Computed values

compound; space group; case; functional; remark; result; experimental value
NaSbO2; C2/c; (110) surface, 9.2 Å film; WC; -; ionization energy 4.04 eV; -
TaNbAsP; Imm2; -; DFT (PBEsol); without LO-TO splitting; top optical phonon 383 cm-1; -
ordered RuGe0.25Si0.75; R3; neutral Ge vacancy (V(Ge)), 32-atom cell, from the pure elements; RPBE; doubtful: it includes the strain energy of another functional's geometry; defect formation energy 1.97 eV; -
Co; -; (10-10) surface slab, about 11 Å thick; DFT (PBEsol); -; net moment 1.68 μB/atom; -
Ge2CO2; I-4m2; neutral antisite Ge on the C sublattice (Ge(C)), 25-atom cell, from the pure elements; PBE+D3; doubtful: it includes the strain energy of another functional's geometry; defect formation energy 3.21 eV; -
In3Ga2As3Sb2; R3m; -; PET-OMat-S+D3(BJ) (machine-learned potential); -; "shear modulus (Hill average) 24.14 GPa; Young's modulus (Hill average) 62.48 GPa; elastic constant C11 84.84 GPa; elastic constant C12 33.13 GPa; elastic constant C13 29.97 GPa; elastic constant C33 99.77 GPa"; -
ordered AlSb0.5P0.5; P-4m2; -; PBE0@PBE; -; calculated band gap 1.83 eV; -
BN; F-43m; (110) surface, 5.1 Å film; WC; -; ionization energy 6.62 eV; -
ordered Ta0.25Nb0.75P; C2; -; DFT (PBEsol); -; "density 7.807 g/cm³; mean distance to the nearest neighbour 2.514 Å; lattice constant a 4.692 Å; lattice constant b 11.28 Å; lattice constant c 4.692 Å; β of the conventional cell 90.09 °"; -
Nb2AlC MAX phase; P63/mmc; (10-10) face, 5.4 Å film; r2SCAN meta-GGA; doubtful: it includes the strain energy of another functional's geometry; surface energy 2.72 J/m2; -
Ga6AsSb5; Pm; neutral Sb vacancy (V(Sb)) (site 4 of 5), 24-atom cell, from the pure elements; DFT (PBEsol); -; defect formation energy 2.39 eV; -
ordered Ge0.7Si0.3; Cm; neutral Ge vacancy (V(Ge)) (site 1 of 4), 30-atom cell, Ge-rich; LAK; doubtful: it includes the strain energy of another functional's geometry; defect formation energy 3.06 eV; -
willemite-II Si3N4; -; neutral N vacancy (V(N)), 28-atom cell; DFT (PBEsol); -; "net spin moment of the cell 0.999 μB; largest spin moment on one atom 0.092 μB"; -
LaCu2Si2; I4/mmm; -; PET-OMAD-S (machine-learned potential); -; energy of formation -0.61 eV/atom; -
L10 FePt; -; (101) face, 10.9 Å film; DFT (PBEsol); -; surface energy 2.11 J/m2; -
bcc Mo; -; (001) face, 15.8 Å film; DFT (PBE); -; surface energy 3.23 J/m2; Mo (bcc, Im-3m): mean surface energy 2.2 J/m²
Y3AlN4; R-3m; (11-20) face, 6.7 Å film; r2SCAN meta-GGA; -; electron affinity 1.71 eV; -
3C-SiC; F-43m; (110) face, 6.2 Å film, hydrogen-capped; DFT-LDA; -; electron affinity 2.93 eV; -
ordered Mg0.75Zn0.25F2; Immm; -; PET-MAD-S 1.6+D3(BJ) (machine-learned potential); -; "shear modulus (Hill average) 57.00 GPa; Young's modulus (Hill average) 145.6 GPa; highest zone-centre vibration of the computed cell 533.4 cm⁻¹; energy of mixing from ZnF2 and MgF2 in the P42/mnm structure 2.726 meV/atom"; -
ordered Sn0.5Si0.5O2; P2; -; SevenNet-l3i5 (machine-learned potential); -; bulk modulus 23 GPa; -
CrMo3C2N2; P-3m1; (11-20) surface, 5.7 Å film; DFT (PBEsol); doubtful; "mean distance to the nearest neighbour 1.996 Å; distance between the film's outermost nuclei 4.098 Å; shortest distance between two atoms 1.876 Å"; -
RuCuAg; I4mm; (100) face, 5.2 Å film; DFT (PBEsol); -; work function 4.60 eV; -
ordered GeS0.75Se1.25; C2; (100) face, 10.2 Å film; DFT (PBE); -; calculated smallest direct gap 1.317 eV; -
LaYAl2O6; R32; Si-for-Al substitution (Si(Al)), 1 in 8; DFT (PBEsol); doubtful; "net spin moment of the cell 0.387 μB; largest spin moment on one atom 0.040 μB"; -